Computed values

1. Pb7S5Se2 in #166: LDA (remark: doubtful: the gap is so narrow that the bands may be inverted) electron band mass 0.12 m_e
2. BeHg3TeS3 in #160: r²SCAN electron band mass 0.10 m_e
3. Cd2Zn2STeSe2 in Amm2: r²SCAN electron band mass 0.12 m_e
4. ordered Ga0.5Al0.5As0.75Sb0.25 in #5: r²SCAN electron band mass 0.12 m_e
5. ordered Mg0.5Cd0.5SiSb2 in #82: r²SCAN (remark: doubtful) electron band mass 0.19 m_e
6. BiSb3Te6 in #6: r²SCAN+D3(BJ) electron band mass 0.12 m_e
7. ScHOSe in #11: BLYP electron band mass 1.23 m_e
8. stannite Ag2ZnSiS4: WC electron band mass 0.19 m_e
9. ordered CsK1.5Na0.5H2F in #5: mTASK electron band mass 0.82 m_e
10. rubidium magnesium arsenide RbMgAs in #129: PBEsol+D3 electron band mass 0.13 m_e
11. Na2SrI4 in C2/m: LDA electron band mass 0.56 m_e
12. rubidium rhodium sulfide RbRhS2 in #166: GGA-PBEsol (remark: doubtful: two programs disagree under PBEsol) electron band mass 0.35 m_e
13. Rb2HfClBr5 in I4mm: GGA-PBEsol (remark: doubtful) electron band mass 1.21 m_e
14. Na3TaSSe3 in #160: r²SCAN electron band mass 2.16 m_e
15. CuAl3P2Se2 in P-4m2: r²SCAN+D3(BJ)-ATM electron band mass 0.41 m_e
16. Ba2La2NaAgS6 in #38: EV93 electron band mass 0.86 m_e